DFT results

A neutral phosphorus monovacancy (next to 4 Al) in In3Al3P2Sb4 (P3m1) (36-atom cell, from the pure elements) was studied in LDA (remark: doubtful: it includes the strain energy of another functional's geometry), where its formation energy equals 3.10 eV. Within r²SCAN+D3(BJ), neutral oxygen in an interstitial position in Mo2SBr2 (Cmcm) (30-atom cell, from the pure elements) is found to have a formation energy of 0.78 eV. Within r²SCAN+D4, a neutral arsenic monovacancy in BaZnAsF (P4/nmm) (32-atom cell, from the pure elements) (remark: doubtful: it includes the strain energy of another functional's geometry) is found to have a formation energy of 3.06 eV. Within GGA-PBEsol, neutral hydrogen in an interstitial position in GeSi3 (P21/m) (32-atom cell, Ge-rich) (remark: doubtful: it includes the strain energy of another functional's geometry) is found to have a formation energy of 1.27 eV. Within PET-OMat-S (machine-learned potential), a neutral sulfur monovacancy (site 4 of 6) in TaWMoS6 (Cm) (27-atom cell, from the pure elements) (remark: doubtful: it includes the strain energy of another functional's geometry) is found to have a formation energy of 3.08 eV. Within r²SCAN, a neutral selenium antisite on the sulfur site (site 3 of 3) in Zn5S3SeTe (Cm) (30-atom cell, from the pure elements) (remark: doubtful: it includes the strain energy of another functional's geometry) is found to have a formation energy of 0.12 eV. A neutral magnesium antisite on the silicon site in Mg2SnSiN4 (I-4) (32-atom cell, from the pure elements) was studied in LDA, where its formation energy equals 5.99 eV. Within LDA, a neutral chromium monovacancy in CrSBr (Pmmn) (36-atom cell, from the pure elements) (remark: doubtful: it includes the strain energy of another functional's geometry) is found to have a formation energy of 2.75 eV. Neutral hydrogen in an interstitial position in SnSiC2 (P3m1) (32-atom cell, from the pure elements) was studied in GGA-PBE (remark: doubtful: it includes the strain energy of another functional's geometry), where its formation energy equals 2.27 eV. Within GGA-PBE, a neutral tellurium antisite on the mercury site in CdHgTe2 (P-4m2) (32-atom cell, from the pure elements) is found to have a formation energy of 1.42 eV. Within SevenNet-l3i5 (machine-learned potential), a neutral O interstitial in Al2NP (P3m1) (under -2% of biaxial strain in the (0001) plane (on the ordered crystal's own axes), 36-atom cell, from the pure elements) is found to have a formation energy of -2.19 eV. A neutral arsenic antisite on the indium site (next to 4 P) in In3P2As (I-4m2) (30-atom cell, from the pure elements) was studied in PET-OMat-S (machine-learned potential), where its formation energy equals 1.63 eV. Within GGA-PBE, a neutral arsenic monovacancy (site 4 of 4) in GaAl2BAs4 (Pm) (32-atom cell, from the pure elements) is found to have a formation energy of 3.01 eV. Within PBE+D3(BJ), a neutral silicon monovacancy (site 1 of 3) in Ge3Si3N8 (Pm) (28-atom cell, from the pure elements) (remark: doubtful: it includes the strain energy of another functional's geometry) is found to have a formation energy of 11.44 eV. A neutral tin antisite on the silicon site (next to 1 Si and 3 Sn) in Sn3Si5 (P-43m) (32-atom cell, Sn-rich) was studied in r²SCAN, where its formation energy equals 0.35 eV. Within GGA-PBE, a neutral As-on-Sb antisite (site 3 of 3) in Al2AsSb (P1) (24-atom cell, from the pure elements) is found to have a formation energy of -0.70 eV. A neutral sulfur monovacancy in HfSiS (P4/nmm) (under -1% of biaxial strain in the (001) plane, 24-atom cell, from the pure elements) was studied in GGA-PBE (remark: doubtful: it includes the strain energy of another functional's geometry), where its formation energy equals 3.17 eV. Within GGA-PBE, a neutral magnesium monovacancy in Mg2Cd3O5 (C2/m) (30-atom cell, from the pure elements) is found to have a formation energy of 6.86 eV. Within optB88-vdW, a neutral platinum monovacancy in HfPtSe2Te2 (P3m1) (24-atom cell, from the pure elements) (remark: doubtful: it includes the strain energy of another functional's geometry) is found to have a formation energy of 3.04 eV. Within PET-OMat-S (machine-learned potential), a neutral nickel self-interstitial in Ni (27-atom cell, from the pure elements) is found to have a formation energy of 5.66 eV. Within SevenNet-0 (machine-learned potential), a neutral molybdenum monovacancy (next to 6 Se) in Mo2SSe3 (P3m1) (24-atom cell, from the pure elements) (remark: doubtful: it includes the strain energy of another functional's geometry) is found to have a formation energy of 3.49 eV. A neutral molybdenum self-interstitial in W3MoSSe7 (P3m1) (36-atom cell, from the pure elements) was studied in rev-vdW-DF2, where its formation energy equals 3.67 eV. A neutral magnesium monovacancy in wurtzite MgTe (36-atom cell, Mg-rich) was studied in GGA-PBE, where its formation energy equals 3.97 eV. A neutral germanium self-interstitial in Ge3Si5 (R3m) (32-atom cell, Si-rich) was studied in GGA-PBE (remark: doubtful), where its formation energy equals 3.32 eV.